Q: What does r2SCAN give for Ag$_{4}$CaSc in Cmmm?
A: The V$_{zz}$ at the Ca nucleus is 1.03 ×10²¹ V/m², the (V$_{xx}$ − V$_{yy}$)/V$_{zz}$ at the Ca site is 0.00, the abs(C$_{Q}$) for Ca is 1.02 MHz, the highest-frequency Ca NQR line is 0.219 MHz, the V$_{zz}$ at the Sc nucleus is -0.14 ×10²¹ V/m² and the (V$_{xx}$ − V$_{yy}$)/V$_{zz}$ at the Sc site is 0.79.